Simulation summary

At the optB88-vdW//r2SCAN+rVV10 level, the reaction [C6H6N]* + W(CO)6 → [C6H6N]W(CO)5* + CO at a full inhibitor layer of aniline (bound by aniline → C6H6N* + ½ H2; 4.5 per nm²) on bare TiN(100) surface (1.78 nm² cell) (remark: not checked against measurements; from a constrained structure, not a true saddle; its electronic state is in doubt) shows a barrier height measured from the adsorbed state of 5.55 eV.
According to ωB97M-V//r2SCAN+rVV10, the reaction Ru(cymene)(chd·H)* + H2 → RuH(cymene)* + chd·H2 on amorphous SiO₂ with 4.1 OH·nm⁻² following the surface reaction O-H* + Ru(cymene)(chd) → O-Ru(cymene)(chd·H)* (1.45 nm² cell) (remark: not checked against measurements; a higher saddle may lie on the way; a lower path may exist; a structure isn't fully relaxed; one patch of a glass that a learned potential made; the precursor's own reaction is doubtful; the slab has a lower form) has a barrier height measured from the adsorbed state of 1.60 eV and a transition-state energy relative to the separated reactants of 1.42 eV.
According to r2SCAN+rVV10, the reaction C7H8N* + H* → toluidine at a full inhibitor layer of p-toluidine (bound by toluidine + OH* → C7H8N* + H2O; 4.2 per nm²) on a-HfO₂ (6.7 OH/nm²) (1.19 nm² cell) (remark: this method missed its lab check on layers' densities and losses; one patch of a glass that a learned potential made) has an activation energy of 0.66 eV, a ΔE_rxn (adsorbed products) of 0.32 eV, a reaction energy with products at infinite separation of 1.54 eV and a reaction energy for desorption of the gaseous product of 1.22 eV.
According to r2SCAN+rVV10, the reaction C4H11O3Si* + H2 → Si(nBu)(OH)3 + H* at a full inhibitor layer of butyltrihydroxysilane (bound by Si(nBu)(OH)3 + NH2* → SiC4H11O3* + NH3; 3.4 per nm²) on a-Si₃N₄ with 4.3 NH₂/nm² and 4.3 NH/nm² (1.16 nm² cell) (remark: this method missed its lab check on layers' densities and losses; its edge-sharing tetrahedra may be unusually reactive; one patch of a glass that a learned potential made; the slab has a lower form) has a barrier height measured from the adsorbed state of 2.85 eV, a transition-state energy relative to the separated reactants of 2.81 eV, a reaction energy before product desorption, relative to the separated reactants of 1.27 eV, a ΔE, separated reactants → separated products of 2.50 eV and a reaction energy for desorption of the gaseous product of 1.23 eV.